| Compound | Space group | Functional | Result |
|---|---|---|---|
| hexagonal Ir3Zn | #194 | r2SCAN | density 18.91 g/cm³; energy above competing phases 190 meV/atom; cohesive energy 5.62 eV/atom; states at Fermi level 1.37 per eV per atom |
| monoclinic Co3Sn4 | #12 | r2SCAN | density 8.62 g/cm³; energy above competing phases 70 meV/atom; cohesive energy 3.82 eV/atom; states at Fermi level 0.49 per eV per atom |
| tetragonal Ta4MoC4 | #87 | PBEsol | net moment 0.00 μB per atom |
| tetragonal Ba3Ga2O6 | #139 | r2SCAN | density 6.33 g/cm³; energy above competing phases 80 meV/atom; cohesive energy 5.16 eV/atom |